| crystal | symmetry | functional | largest atomic moment [μB] | magnetisation [T] | lead of parallel spins over the best other order [meV per magnetic atom] | expt. |
|---|---|---|---|---|---|---|
| cotunnite-type MnF₂ | Pnma | r²SCAN+U | 4.32 | 0.00 | -11 | MnF2 (rutile, P42/mnm): ordered moment 5 μB (for Mn) |
| Mn₃(PO₄)₂ | R3̄m | r²SCAN+U | 4.24 | 0.00 | -34.5 | - |